| compound | system | method | remark | result |
|---|---|---|---|---|
| non-crystalline SiC hydrogenated to 42 at.% H (cell formula Si₄₀C₄₄H₆₀) | reaction Si-C + HF → Si-F + H-C of one molecule with one Si-C bond, at the bond with the lowest transition state found | r2SCAN+rVV10 | barely checked against measurements; the glass is a bond-switching model; probably about 0.2 eV too low, to judge by coupled cluster on molecules | barrier height from the molecule's lowest-energy configuration adjacent to the bond 0.94 eV |
| a-SiO₂ slab with 4.1 surface OH per nm² | reaction O-H* + Ru(PhEt)(Et-chd) → O-Ru(PhEt)(Et-chd·H)* (Ru(PhEt)(Et-chd) = (1-ethyl-1,4-cyclohexadiene)(ethylbenzene)ruthenium) at a full inhibitor layer of (dimethylamino)trimethylsilane (bound by SiMe3(NMe2) + H* → SiC3H9* + C2H7N; 2.8 per nm²), 1.45 nm² cell | ωB97M-V//r2SCAN+rVV10 | not checked against measurements; a higher saddle may lie on the way; a spectator ligand has slipped on or left its metal; an unconfirmed saddle; crowded by its periodic images; one patch of a glass that a learned potential made; the slab has a lower form | surface reaction barrier starting from the adsorbed state 3.66 eV |
| a-InGaZnO₄ slab with 6.9 surface OH per nm² | reaction O-H* + MoO2Cl2 → O-MoOCl2(OH)*, 1.16 nm² cell | ωB97M-V//r2SCAN+rVV10 | r2SCAN+rVV10 missed its lab check on barriers; a lower path may exist; one patch of a glass that a learned potential made; the adsorbed molecule has a nearly broken bond; the slab has a lower form | surface reaction barrier starting from the adsorbed state 0.91 eV |
| hydroxylated monoclinic ZrO2(-111), with 4.5 bridging OH per nm², carrying the product of O-H* + Ru(tmm)(CO)3 → O-Ru(CO)3(tmm·H)* | reaction Ru(CO)3(tmm·H)* + H2 → RuH(CO)3* + tmm·H2, 1.33 nm² cell | optB88-vdW//r2SCAN+rVV10 | not checked against measurements | surface reaction barrier starting from the adsorbed state 1.27 eV; saddle-point energy relative to the isolated reactants 1.12 eV; reaction energy from the separated reactants to the adsorbed products -0.52 eV; overall reaction energy, separated reactants to separated products 0.63 eV; ΔEr for non-interacting reactants going to non-interacting products, with the surface annealed -0.50 eV; desorption energy of the gaseous by-product 1.15 eV |
| clean (0001) surface of ruthenium | reaction AlMe3 → C3H8Al* + H* (by C-H scission; AlMe3 = trimethylaluminium), 1.01 nm² cell | rev-vdW-DF2//r2SCAN+rVV10 | r2SCAN+rVV10 missed its lab check on barriers; a lower path may exist | surface reaction barrier starting from the adsorbed state 0.52 eV; saddle-point energy relative to the isolated reactants -1.29 eV |
| otherwise H-terminated Si(001)-(2×1) | reaction Br* + H* → HBr(g) (recombinative desorption) at the two atoms of one dimer (Si-Br and Si-H), 2.36 nm² cell | r2SCAN+rVV10 | this method missed its lab check on barriers; a lower path may exist | Ea 3.01 eV; reverse reaction barrier relative to the adsorbed product state 0.22 eV; energetic span δE, max(Ej − Ei) with state j after state i, desorption included 3.15 eV |
| disordered RuO₂ adlayer on Ru(0001) with surface OH coverage of 3.8 per nm² (model of native RuOx on Ru) | reaction OH* + Hacac → acac* + H2O (Hacac = acetylacetone (enol)), 1.57 nm² cell | r2SCAN+rVV10 | this method missed its lab check on barriers; an unconfirmed saddle; one patch of a glass that a learned potential made | surface reaction barrier starting from the adsorbed state 0.81 eV; saddle-point energy relative to the isolated reactants -0.61 eV |
| clean (110) surface of molybdenum | reaction H2 → H* + H*, 1.12 nm² cell | RPBE//r2SCAN+rVV10 | r2SCAN+rVV10 missed its lab check on barriers | surface reaction barrier starting from the adsorbed state 0.07 eV; saddle-point energy relative to the isolated reactants -0.14 eV |
| amorphous Si₃N₄ with 4.3×10¹⁴ cm⁻² NH₂ and 4.3×10¹⁴ cm⁻² NH | reaction Hthd → thd* + H* (by O-H scission, opening one of the surface's Si-N bonds; Hthd = 2,2,6,6-tetramethyl-3,5-heptanedione (enol)), 2.33 nm² cell | ωB97M-V//r2SCAN+rVV10 | r2SCAN+rVV10 missed its lab check on barriers; its edge-sharing tetrahedra may be unusually reactive; one patch of a glass that a learned potential made; the slab has a lower form | surface reaction barrier starting from the adsorbed state 0.53 eV; saddle-point energy relative to the isolated reactants -0.46 eV |
| hydroxylated α-Al2O3(0001), with 15.3 bridging OH per nm² | reaction O-AlMe2* + O3 → O-AlMe(CH2-OOOH)* (oxidant's insertion; following O-H* + AlMe3 → O-AlMe2* + CH4; the grafted Al is bonded to one O and one OH of the surface), 1.37 nm² cell | rev-vdW-DF2//r2SCAN+rVV10 | not checked against measurements; a higher saddle may lie on the way; an electron probably moves on adsorption; its electronic state is in doubt; one determinant describes ozone poorly; the surface has already gained unpaired spins | barrier height referenced to the adsorbed state 0.97 eV; Ea,overall (largest energy increase from any state to a later one) 1.05 eV |
| (011̄2) GaF₃ at the fivefold site | ligand transfer F* + Al(CH3)3 → CH3* + AlF(CH3)2, which hands CH3 to a top Ga atom (originally bonded to 5 F), 2.01 nm² cell | r2SCAN+rVV10 | this method missed its lab check on barriers; no saddle was found; the barrier from the intact adsorbed state is unknown | ETS − EIS 0.00 eV; highest overall barrier between any state and a later state, with the desorption step counted 2.01 eV |
| bare Pt(111) | reaction aniline → C6H6N* + H* (by C-H scission), 1.07 nm² cell | optB88-vdW//r2SCAN+rVV10 | r2SCAN+rVV10 missed its lab check on barriers; its electronic state is in doubt | surface reaction barrier starting from the adsorbed state 1.58 eV; saddle-point energy relative to the isolated reactants -0.41 eV |